Calculated properties

According to DFT-PBEsol, rhombohedral Th4C3As in R-3m has a bulk modulus B_0 of 128 GPa.

According to DFT-r2SCAN, BaZnGa in P-6m2 has a bulk modulus B_0 of 37 GPa.

At the r²SCAN+rVV10 level, hexagonal Ti2HfB6 in P6/mmm shows a bulk modulus B_0 of 261 GPa.

At the DFT-r2SCAN level, triclinic InZn3CuS5 in P1 shows a bulk modulus B_0 of 76 GPa.

According to DFT-r2SCAN, tetragonal CuSc2N in P4/mmm has a bulk modulus B_0 of 138 GPa.

At the r²SCAN+rVV10 level, orthorhombic CdTlAsSe3 in Pmn2_1 shows a bulk modulus B_0 of 21 GPa.

According to DFT-r2SCAN, AlNb3O6 in P6322 has a bulk modulus B_0 of 183 GPa.

At the DFT-r2SCAN level, chalcopyrite CdSiAs2 in I-42d shows a bulk modulus B_0 of 68 GPa.

At the DFT-r2SCAN level, rhombohedral Y3AsN4 in R3m shows a bulk modulus B_0 of 138 GPa.

At the DFT-r2SCAN level, SrInSn4 in Immm shows a bulk modulus B_0 of 39 GPa.

According to DFT-r2SCAN, cubic MoLiCsO4 has a bulk modulus B_0 of 37 GPa.

According to r²SCAN+U, BaCu14O8 in F222 has a bulk modulus B_0 of 90 GPa.

According to DFT-r2SCAN, orthorhombic NbAgCs2Te4 in Fddd has a bulk modulus B_0 of 13 GPa.

According to r²SCAN+rVV10, orthorhombic NaRb2SbSe2S2 in Fmm2 has a bulk modulus B_0 of 20 GPa.

According to DFT-r2SCAN, orthorhombic Pt3RhW2 in Pmm2 has a bulk modulus B_0 of 315 GPa.

According to DFT-r2SCAN, orthorhombic InKSb4 in Pnma has a bulk modulus B_0 of 22 GPa.